Computed values

Compound & Symmetry & Method & Result & measured \\
\hline
pyrite-type SiP2 & Pa-3 & GGA-PBE & magnetic moment per atom 0.00 μ_B/atom & - \\
Cu2O & Pn-3m & HSE06 hybrid DFT & formation enthalpy -0.49 eV/atom & formation enthalpy -169 kJ/mol (298 K) \\
orthorhombic CoSe$_{2}$ & - & r2SCAN meta-GGA & largest atomic magnetic moment 1.12 μB; volume magnetization μ$_{0M}$ 0.22 T; magnitude of the spin polarisation of the Fermi-level density of states 100 %; magnetic energy difference ΔE = E$_{other}$ − E$_{FM}$ (lowest-energy other order) 56 meV per magnetic atom & - \\
LuLiO$_{2}$ & P6$_{3}$mc & HSE06 hybrid DFT & magnetic moment per atom 0.00 μ_B/atom & - \\
Co$_{2}$Sb$_{5}$Te & C2/m & r2SCAN meta-GGA & calculated density 7.47 g cm⁻³; formation energy with respect to competing phases 43 meV atom⁻¹; cohesive energy (E$_{coh}$) 3.16 eV/atom; DOS(E$_{F}$) 0.29 per eV per atom & - \\
Co$_{2}$Y$_{3}$B$_{2}$N$_{3}$ & I4/mmm & r2SCAN meta-GGA & calculated density 6.26 g cm⁻³; cohesive energy (E$_{coh}$) 6.17 eV/atom; DOS(E$_{F}$) 0.20 per eV per atom & - \\
Ni$_{6}$NbSb & Pmm2 & r2SCAN meta-GGA & bulk modulus 209 GPa & - \\
PdBi & P63/mmc & r2SCAN meta-GGA & bulk modulus 100 GPa & - \\
Be$_{15}$Ni$_{8}$Hf$_{6}$ & Fm-3m & r2SCAN meta-GGA & atomic volume 11.2 Å³/atom & - \\
CuNaF$_{4}$ & P2$_{1}$/c & GGA-PBE & computed energy gap 1.14 eV & - \\
Ti$_{2}$O & P321 & r2SCAN meta-GGA & computed energy gap 0.00 eV & - \\
VOF$_{2}$ & Cc & r2SCAN+U & formation enthalpy -2.88 eV/atom & - \\
Os$_{2}$Ni$_{3}$Si$_{2}$O$_{12}$ & C2/m & GGA-PBE & G 94 GPa; Young's modulus E 250 GPa & - \\
Ag2PdBr4 & C2/m & r2SCAN+rVV10 & atomic volume 25.7 Å³/atom & - \\
Na$_{3}$SbTe$_{4}$ & I-43m & HSE06 hybrid DFT & computed E$_{g}$ (direct) 0.41 eV & - \\
RbBrCl$_{4}$ & I4/mcm & r2SCAN+rVV10 & magnetic moment per atom 0.00 μ_B/atom & - \\